First-principles data

## amorphous In-Ga-Zn oxide (In:Ga:Zn = 1:3:2), Zn atom (bonded to 4 O; 3.90 Å from the defect) at interstitial H (charge +1; as a hydroxyl; nearest metals Ga at 2.3 Å, Ga at 2.4 Å, Zn at 2.5 Å, Zn at 2.9 Å and Ga at 3.1 Å)
LAK on r2SCAN geometries results
remark: such values missed their lab check; a learned potential made the glass; includes a lasting rearrangement of the glass
⁶⁷Zn quadrupole coupling constant (C_Q): -6.4 MHz

## 2H-MoTe2, substitutional Ca impurity at the Mo site
HSE06 hybrid DFT results
E_ZPL (hole capture, initial charge -2): 0.81 eV
lattice reorganization energy λ (h⁺ capture, initial q = -2): 0.04 eV
luminescence band maximum for radiative capture of a hole by the defect with charge -2: 0.77 eV
spectral width of the emission at room temperature (h⁺ capture, initial q = -2): 0.11 eV

## hydroxylated monoclinic ZrO2(-111), with 4.5 bridging OH per nm², Si atom (bonded to 3 H and Si, and to 2 O of the surface) of intact adsorbed Si2H6, coverage 0.75 per nm²
PBEsol ΔSCF on r2SCAN+rVV10 geometries results
remark: not checked against measurements; a bond of the surface opens
BE(Si 2p3/2) − BE(Si 2p3/2, Si bonded to 3 H and Si in Si2H6 gas): -1.69 eV

## the reaction cyclo[CH2CHCHCHCHCH]* → C6H6* + H* on Ir(100)
harmonic transition-state theory on r2SCAN+rVV10//rev-vdW-DF2 results
remark: the same calculation in rev-vdW-DF2 missed its lab check on barriers
log10 of the rate constant of the forward reaction in s⁻¹ at 200 °C: 8.3
log10 of the rate constant of the forward reaction in s⁻¹ at 300 °C: 9.2
log10 of the rate constant of the forward reaction in s⁻¹ at 400 °C: 9.8
log10 kb (s⁻¹ per site, unit coverages) at 300 °C: 0.8

## a free-standing (001) film of 6 cation layers cut from tetragonal (P42/nmc) Hf0.5Zr0.5O2, indexed on a 3.6 × 3.6 × 5.2 Å cell, Hf and Zr in alternate planes, with 4 H2O taken up on each face per 26 Å² cell
r2SCAN+rVV10 results
remark: not checked against measurements; it may have no barrier to the lower form; some molecules are loosely bound and turn easily; sensitive to the arrangement of H; only metastable
magnitude of the vacuum potential step across the slab: 0.08 eV

## monoclinic HfO2 [P21/c, #14], substitutional C impurity at the O site neighboring a substitutional Ca impurity at the Hf site, charge -1, spin 1/2, on the O site with 3 Hf at a mean 2.08 Å, about C1 symmetry, nucleus: O with 4 Hf at 2.11 to 2.23 Å, 2.69 Å from the atom with the most spin
HSE06 hybrid DFT results
¹⁷O HFC principal value Aii (lowest in magnitude): -3.99 MHz
oxygen-17 hyperfine interaction tensor eigenvalue with the middle absolute value: -4.12 MHz
principal component of A(¹⁷O) with the largest absolute value: -9.90 MHz
core-polarization contribution to the ¹⁷O isotropic hyperfine coupling constant: 1.30 MHz

## wurtzite AlN with Mg on 8.33% of the cation sites and Zr on 8.33% of the cation sites, (0001) film at 0% biaxial strain, one quasi-random Al40Mg4Zr4N48 cell, lowest unconstrained path found for polarization reversal in 48 formula units
DFT (PBEsol) results
remark: not checked against measurements
ferroelectric switching barrier: 80.7 meV per formula unit

## amorphous Al2O3 between Mo(110) electrodes, model's only Al atom bonded to four O and two Mo in the amorphous Al2O3 in a stack
PBEsol on r2SCAN geometries results
remark: atoms' shifts narrowly missed their lab check; one small model of the interface; the stack has a lower, rebuilt form; the shift's zero is unsure by a few tenths of an eV; the frozen core made Al's shifts 12% off in test molecules
initial-state Al 2p binding-energy shift (relative to the mean line 3 to 5.5 Å from the metal in the amorphous Al2O3): -0.06 eV

## O-vacancy–2H complex near the interface of an orthorhombic Hf0.5Zr0.5O2(100) layer on amorphous SiO2, at a depth of 1.8 Å in orthorhombic Hf0.5Zr0.5O2, measured from interface 1
HSE06 hybrid DFT results
remark: one site in one model; not checked against measurements
binding energy (positive if bound) relative to 2 separate atoms of interstitial H 6.2 Å into the orthorhombic Hf0.5Zr0.5O2 (Fermi level at the CBM of orthorhombic Hf0.5Zr0.5O2): 0.33 eV

## HF-modified (5.2 nm⁻²) reconstructed a-Si3N4 surface with NH2 and NH, recoil ejection of NH3 from the surface, non-covalently held NH3, kicked as one body along the outward surface normal, N depth 2.21 Å from the topmost atom, 1.16 nm² cell, 0 K
r2SCAN meta-GGA results
remark: a learned potential made the glass
mean nitrogen-hydrogen bond length within the group before the kick: 1.02 Å
N-H distance at its nearest contact with the surface (before the kick): 2.05 Å
Σq_Bader of the group before the kick: 0.04 e
pre-kick Bader charge of the kicked N: -1.25 e

## sapphire (Al2O3), substitutional Zn impurity at the Al site neighboring an O vacancy defect, charge state +2, total spin 1/2, approximate point group C1
r2SCAN on HSE06 geometries results
integrated spin density summed over all Al sites: -0.01 electrons
integrated spin density summed over all O sites: 0.88 electrons
integrated spin density summed over all Zn sites: 0.13 electrons

## gallium zinc oxide (amorphous, 2 Ga per 1 Zn), O atom (neighbours Ga at 1.85 Å (which has 4 O), Ga at 1.87 Å (3 O), Zn at 1.93 Å (4 O); 2.94 Å from the defect) at an O vacancy holding one H (charge -1; as H on metal; the missing O was bonded to 3 Ga; nearest metals Ga at 1.7 Å, Ga at 1.8 Å, Ga at 2.2 Å, Zn at 2.9 Å and Ga at 3.1 Å)
r2SCAN meta-GGA results
remark: not checked against measurements; a learned potential made the glass; metals trap two of the electrons; without the cell's charged background, about 0.2 eV higher per unit of positive charge; with the core hole its sign may differ
initial-state ΔBE(O 1s) vs. the O mean in the defect-free film: -0.43 eV
initial-state ΔBE(O 1s) vs. the same atom without the defect: -0.48 eV

## wurtzite AlN [P63mc, #186], substitutional Li impurity at the Al site neighboring a substitutional Si impurity at the Al site, charge 0, spin 1/2, about C1 symmetry, nucleus: Al with 4 N at 1.87 to 1.91 Å, 1.89 Å from the atom with the most spin, the lower in isotropic coupling's size of 2 such
HSE06 hybrid DFT results
remark: the isotropic part lacks core polarization
smallest-magnitude principal value of the ²⁷Al hyperfine tensor: -24.7 MHz
intermediate-magnitude principal component of A(²⁷Al): -27.1 MHz
principal ²⁷Al hyperfine coupling of largest magnitude: -28.0 MHz

## interfacial Ta in the Ir(111)/Si3N4(0001) coincidence interface (beta polymorph of Si3N4), areal solute density 1/1.60 nm⁻², commensurate 25:3 surface cells, θ = 30°, ε(Si3N4) = 3.2%, 3.2%
RPBE results
remark: the same calculation in r2SCAN missed its lab check; an idealized interface, with no sites tried inside the Si3N4; the fracture surfaces are metastable; includes a transfer of charge that parted faces wouldn't have
Rice-Wang ΔW_sep per solute, solute retained on the cleaved Si3N4 surface (< 0 embrittling): 3.39 eV

## an S vacancy with added NH near the interface of amorphous HfO2 on monolayer WS2, 1.5 Å into the monolayer WS2 from interface 1
TASK results
remark: one site in one model; the passivant doesn't stay bonded at the defect; includes a wider rearrangement of the stack; the same calculation in HSE06 missed its lab check
trap energy above the valence band of 1L WS2, +1/0 transition: 0.36 eV

## ScAl3 [Pm-3m, #221], substitutional Bi impurity at the Sc site, element-rich limits at μi = μi(pure element) or where a vacancy formation energy reaches zero, other compounds neglected
optB86b-vdW on r2SCAN geometries results
remark: not checked against measurements
dissolution energy of Bi from bulk Bi (Al-rich): 2.76 eV
dissolution energy of Bi from bulk Bi (Sc-rich): 4.68 eV